Computed values

We ran PBEsol with spin–orbit coupling on A15 Nb₃Te and found that its room-temperature resistivity is 32.0 μΩ·cm.
When Hf(CN₂)₂ (Pbcn) is calculated with r2SCAN meta-GGA, the vibrational frequency with the highest IR intensity is 2116 cm-1, the integrated IR intensity (strongest peak) is 9761 km/mol, the IR intensity summed over all modes is 18485 km/mol and the highest polar LO phonon frequency is 2301 cm-1.
When CuCdGaS3 (Cm) is calculated with r2SCAN meta-GGA (remark: signs depend on the cell's orientation), the piezoelectric coefficient d31 is -0.3 pC/N, the piezoelectric coefficient d32 is 0.3 pC/N, the piezoelectric coefficient d33 is 0.1 pC/N and the piezoelectric coefficient d35 is -3.9 pC/N.
When Ba(NH₃)₂Br₂ (R3̄m) is calculated with r2SCAN+rVV10, the rms thermal displacement of Br atoms parallel to c at 298 K is 0.153 angstrom and the √⟨u_⊥c²⟩ of Br at 298 K is 0.130 angstrom.
We ran r2SCAN+U on ZnCoF₆ (R3̄) and found that its rms atomic displacement of zinc per Cartesian direction at 298 K is 0.090 angstrom, its rms atomic displacement of cobalt per Cartesian direction at 298 K is 0.076 angstrom and its rms atomic displacement of fluorine per Cartesian direction at 298 K is 0.108 angstrom.
We ran HSE06 with spin–orbit coupling on electron transport in Pt₂NiGe (Fmmm) and found that its highest power factor normalised by the relaxation time at 300 K is 1.7 ×10¹⁰ W/(m K² s), its highest power factor normalised by the relaxation time at 600 K is 3.5 ×10¹⁰ W/(m K² s) and its highest power factor normalised by the relaxation time at 900 K is 6.3 ×10¹⁰ W/(m K² s).
We ran HSE06 hybrid DFT on Fe2Te4O11 (P21/c) and found that its ion-clamped dielectric constant is 4.47, its optical refractive index is 2.11, its double refraction is 0.057, its sub-gap reflectivity R is 0.128 and its electronic polarizability αe is 31.5 Å³ per formula unit.
We ran r2SCAN with spin–orbit coupling on electrons in PtSe2 (R-3m) (remark: The undoped crystal's own electrons and holes change the coefficient by 10 μV/K or more up to 10¹⁸ per cm³ at 300 K, up to 10²⁰ at 600 K and up to 10²⁰ at 900 K, and the second set's often at heavier doping and lower temperature too. Those values hang on the gap, and on giving electrons and holes the same relaxation time. r2SCAN usually makes a gap too narrow. HSE06 gives these bands a gap of 0.46 eV) and found that its highest power factor normalised by the relaxation time at 300 K is 31 ×10¹⁰ W/(m K² s), its highest power factor normalised by the relaxation time at 600 K is 84 ×10¹⁰ W/(m K² s) and its highest power factor normalised by the relaxation time at 900 K is 130 ×10¹⁰ W/(m K² s).